Simulation summary

When In$_{2}$CuAg$_{2}$Co [P3m1] is calculated with PBEsol+DMFT, the largest lasting moment of a d shell in the paramagnet is 1.257 μB, the largest instantaneous moment of a d shell is 1.682 μB and the mass enhancement of the quasiparticles is 3.574.
We ran PBEsol+DMFT on A15 Mo3Pt [Pm-3n] and found that its largest lasting moment of a d shell in the paramagnet is 0.134 μB, its largest instantaneous moment of a d shell is 1.779 μB and its mass enhancement of the quasiparticles is 1.121.